| Formula | Symmetry | System | Functional | Volume [Å³/atom] |
|---|---|---|---|---|
| orthorhombic Sn2Pd5Ag5 | Pmmm | 1/1 superlattice | DFT-PBEsol | 16.3 |